Simulation summary

Q: What does PBEsol on HSE06 geometries give for Al on Hf's site next to Si on Hf's site in HfO2 (Pca21) (charge 0, spin 1/2, about C1 symmetry, nucleus: O with 1 Al at 1.89 Å and 2 Hf at 2.07 to 2.20 Å, 2.38 Å from the atom with the most spin) (remark: a lower, rearranged state exists; the electron may be partly the host's own)?
A: The ¹⁷O isotropic hyperfine coupling constant is -23.2 MHz, the anisotropic ¹⁷O hyperfine coupling constant b (A∥ = a + 2b) is -35.1 MHz, the ¹⁷O quadrupole coupling constant is -1.93 MHz and the spin-up minus spin-down electron count in the atom's Voronoi cell is 0.224 electrons.